First-principles data

With SevenNet-l3i5 (machine-learned potential), we obtain for the Al_Sc× defect in MgScAlO4 (R3m, no. 160) (28-atom supercell, referenced to the pure elements) a formation energy E_f of 2.05 eV.
Calculations on the Tl_i× defect in RbTlTe (Pnma, no. 62) (24-atom supercell, referenced to the pure elements) with PET-MAD-S 1.6 (machine-learned potential) yield a formation energy E_f of 1.07 eV.
Calculations on the Va_As× defect in Na2Re2AsP (P4mm, no. 99) (in-plane strain: +3% biaxial, plane: (001), cell size: 24 atoms, μi = μi(pure element)) with GGA-PBE yield a formation energy E_f of 3.08 eV.
With r²SCAN, we obtain for the Va_Co× defect in CoSb3 (Im-3, no. 204) (supercell of 32 atoms, under cobalt-rich conditions) (remark: doubtful) a formation energy E_f of 2.18 eV.